Simulation summary

Within r2SCAN, Ru substituting for Ir in IrNi2Zn4 [I4/mmm] (1 in 4) is found to have an energy of substitution of 0.8 eV.